First-principles data

HSE06 hybrid DFT gives Ca on La's site next to Sr on La's site in rhombohedral LaAlO3 in R-3c (remark: the host may rearrange around Ca_La–Sr_La(+1); a lower state of Ca_La–Sr_La(+1) may be missing) a net spin moment (charge +1) of 1 μB.